DFT results

PtAuAl₄ (space group #123) by DFT (r2SCAN) → modulus of rigidity (G) 42.6 GPa, modulus of elasticity 115 GPa, Poisson coefficient 0.35, calculated density 7.84 g/cm3, K 128 GPa, universal elastic anisotropy index 0.24
MnGaNbO₆ (space group #102) by r2SCAN with spin–orbit coupling → MCA constant -0.10 MJ/m³, magnetocrystalline anisotropy (MCA) -0.059 meV per magnetic atom
Cs₂K₂ZnBi₂ (space group #166) by hybrid DFT (HSE06) → theoretical E_gap 1.1 eV
ScZr₃C₄ (space group #13) by DFT (r2SCAN) → scandium electric field gradient (Vzz) 0.20 ×10²¹ V/m², ηQ(Sc) 0.04, absolute value of eQV_zz/h at the scandium nucleus 1.07 MHz, highest ν_NQR(Sc) 0.230 MHz
V₁₂Al₃C₈ (space group #193) by DFT (r2SCAN) → volume-normalised absorption cross-section of a small spherical particle in water over 400–700 nm 12 μm²/μm³, volume-normalised absorption cross-section of a small spherical particle in water over 700–1350 nm 4.5 μm²/μm³
KCdGeAs₂ (space group #2) by r2SCAN+rVV10 shifted to the HSE06 gap → 589 nm index of refraction with vibration direction approximately normal to (100) 3.51, n at 589 nm along the indicatrix axis 37° from the crystallographic c axis 3.81, n(589 nm) at 20° from the b axis 4.34
LaAgSi (space group #194) by DFT (r2SCAN) → ε2 at 3 eV excluding the intraband (Drude) term 11, ε2 at 5 eV excluding the intraband (Drude) term 7.7
Zr₃NiPt₂ZnIn₂ (space group #38) by DFT (r2SCAN) → CIELAB lightness 79, CIELAB a* -2, CIELAB b* 3, C* 4
vanadium monophosphide (space group #62) by DFT (r2SCAN) → bare conduction-electron plasma energy Ep 1.96 eV, minimum Drude plasma frequency over polarization directions 1.67 eV, position of the lowest plasmon resonance 21.33 eV, solar absorptance of an opaque sample 47 %, T_vis of a 10 nm film 28 %, spectral width of the indefinite-permittivity range 0.00 eV
YRh₃Si₂ (space group #191) by DFT (r2SCAN) → reflectivity at 450 nm 41 %, reflectivity at 550 nm 66 %, reflectivity at 633 nm 63 %, reflectivity at 650 nm 62 %
Ca₃Au₂Sn₄ (space group #12) by DFT (r2SCAN) → Bader volume averaged over Ca sites 14.7 Å³, Bader volume averaged over Au sites 31.9 Å³, Bader volume averaged over Sn sites 30.2 Å³
Cr₂RhIr (space group #25) by DFT (r2SCAN) → largest on-site spin moment (sphere-integrated) 2.58 Bohr magnetons
W₂Ir₅Pd (space group #38) by DFT (r2SCAN) → plasma frequency ωp 3.77 eV, rms band velocity at the Fermi level 3.78 ×10⁵ m/s, resistivity–mean free path product (ρλ) 14.2 ×10⁻¹⁶ Ω m², lowest Drude plasma frequency 3.57 eV, maximum plasma frequency 4.04 eV, resistivity scaling figure of merit ρλ for the best axis 13.0 ×10⁻¹⁶ Ω m²
LaIr2Ga3 (space group Cmcm) by DFT (r2SCAN) → spectral width of the indefinite-permittivity range 0.00 eV, mean imaginary part of the interband dielectric function from 800 to 2500 nm 34
zinkosite (zinc(II) sulfate) by r2SCAN shifted to the HSE06 gap → index of refraction along a at a wavelength of 589 nm 1.68, refractive index at 589 nm for light polarized along b 1.70, nc(589 nm) 1.68 [lab value: refractive index = 1.669 (zinkosite, at 589 nm), refractive index = 1.658 (298 K)]
Sc₂PtAg (space group #123) by DFT (r2SCAN) → ε2 at 0.5 eV excluding the intraband (Drude) term 40, ε2 at 0.75 eV excluding the intraband (Drude) term 15, ε2 at 1 eV excluding the intraband (Drude) term 10, ε2 at 1.25 eV excluding the intraband (Drude) term 8.6, ε2 at 1.5 eV excluding the intraband (Drude) term 7.1, ε2 at 2 eV excluding the intraband (Drude) term 5.9
Ba₃Pt₄Sb₄ (space group #71) by r2SCAN+rVV10 → reflectivity at 450 nm 39 %, reflectivity at 550 nm 43 %, reflectivity at 633 nm 51 %, reflectivity at 650 nm 52 %
tetragonal spinel lithium zinc niobate (space group #95) by DFT (r2SCAN) → modulus of rigidity (G) 52.5 GPa, modulus of elasticity 138 GPa, Poisson coefficient 0.32, calculated density 4.94 g/cm3, K 125 GPa, universal elastic anisotropy index 0.92
Ba₈RhAu₃ (space group #21) by DFT (r2SCAN) (remark: metallic, and in good metals electrons carry most of the heat) → Pugh's ratio B/G 1.83, longitudinal speed of sound 2.17 km s⁻¹, shear-wave speed cs 1.22 km s⁻¹, mean sound speed 1.36 km s⁻¹, Debye temperature θD 111 K, glass limit of κ_lat 0.19 W/mK
Ir₉In₅B₄ (space group #189) by DFT (r2SCAN) → real permittivity ε′ at 633 nm 4.3, ε2 at 633 nm 19
NaCuPS₄ (space group #140) by DFT (r2SCAN) → magnetic moment per atom 0.0 μB/atom
BiScV₂O₈ (space group #164) by DFT (r2SCAN) → 6s orbital population per Bi atom (occupied states) 1.8, occupied Bi 6s band center relative to the valence band maximum -8.30 eV, 6p orbital population per Bi atom (occupied states) 1.1, occupied Bi 6p band center relative to the valence band maximum -3.96 eV, 3d orbital population per Sc atom (occupied states) 1.1, occupied Sc 3d band center relative to the valence band maximum -3.20 eV
Li₃SmY₂Se₆ (space group #12) by r2SCAN shifted to the HSE06 gap (remark: 4f levels left out) → theoretical energy difference ΔE (absorption onset minus band gap) 1.12 eV, threshold energy for direct absorption of 10 per micrometer 3.51 eV, direct optical absorption coefficient α at λ = 589 nm 0.00 per μm, maximum theoretical PV efficiency for a 0.5-micrometer-thick absorber (direct absorption only) 1.1 %
Sc₃CrB₇ (space group #63) by DFT (r2SCAN) → density of states at the Fermi energy 0.19 per eV per atom
Y2Ni4GaSi3 (space group P-4m2) by DFT (r2SCAN) → bulk elastic modulus 144 GPa
Ba₃Ca₄Mg (space group #123) by DFT (r2SCAN) → relative change in magnetic moment per unit volumetric strain, (dM/M)/(dV/V) -0.07, K 13.3 GPa
AlNb₃(PO₄)₆ (space group #146) by r2SCAN with spin–orbit coupling → hole-band spin splitting 0.00 meV, conduction-band spin splitting 4 meV, conduction-band spin-splitting coefficient α 0.05 eV Å
BaSnBr₆ (space group #12) by r2SCAN+rVV10 shifted to the HSE06 gap → theoretical energy difference ΔE (absorption onset minus band gap) 0.70 eV, threshold energy for direct absorption of 10 per micrometer 3.27 eV, direct optical absorption coefficient α at λ = 589 nm 0.00 per μm, maximum theoretical PV efficiency for a 0.5-micrometer-thick absorber (direct absorption only) 8.5 %
CsYMo₂O₈ (space group #13) by DFT (r2SCAN) → 2p orbital population per O atom (occupied states) 4.8, occupied O 2p band center relative to the valence band maximum -2.02 eV
AgPdSn₂F₁₁ (space group #12) by hybrid DFT (HSE06) → theoretical direct band gap 2.60 eV
K₂InNpO₆ (space group #225) by DFT (r2SCAN) → Bader volume averaged over K sites 17.4 Å³, Bader volume averaged over In sites 11.6 Å³, Bader volume averaged over Np sites 12.9 Å³, Bader volume averaged over O sites 14.3 Å³
Au₄In₃Sn₃ (space group #156) by DFT (r2SCAN) → theoretical E_gap 0.0 eV